Simulation summary

Task: estimate the DFT-PBEsol result for bismuth oxysulfide (Bi2O2S) (Pnnm, no. 58).
Answer: onset of strong absorption (10 per μm) 1.974 eV, reflectance at 589 nm 38.97 %, refractive index at 589 nm 4.227, extinction coefficient at 589 nm 0.618, refractive index at 193 nm 1.237 and extinction coefficient at 193 nm 2.007